{"compound": "m-hafnium oxide", "system": "Ba–Sn defect pair (Ba_Hf–Sn_Hf)", "method": "HSE06", "remark": "some electrons of Ba_Hf–Sn_Hf(-4) may be the host's own; the host may rearrange around Ba_Hf–Sn_Hf(-4)", "spin magnetic moment in the -4 charge state [Bohr magnetons]": 0}